Crystal	Symmetry	Case	Theory	Result
HAlO2	#31	+3% (001) biaxial strain, out-of-plane dimension fixed	DFT (PBEsol)	mean nearest-neighbor separation 1.374 angstrom; shortest bond length from Al to its first coordination sphere 1.884 angstrom; maximum first-shell bond length around aluminum 2.044 angstrom
GaBP2	#160	+3.6% shear deformation between [0001] and [1-100]	DFT (PBEsol)	mean nearest-neighbor separation 2.064 angstrom; shortest bond length from Ga to its first coordination sphere 2.242 angstrom; maximum first-shell bond length around gallium 2.334 angstrom
B1 strontium selenide	-	+2.25% shear deformation between [001] and [110]	DFT (PBEsol)	mean nearest-neighbor separation 3.098 angstrom; shortest bond length from Sr to its first coordination sphere 3.098 angstrom; maximum first-shell bond length around strontium 3.098 angstrom
D022 tantalum trialuminide	-	-3.6% (110) biaxial strain, out-of-plane dimension fixed	DFT (PBEsol)	mean nearest-neighbor separation 2.610 angstrom; shortest bond length from Ta to its first coordination sphere 2.610 angstrom; maximum first-shell bond length around tantalum 2.781 angstrom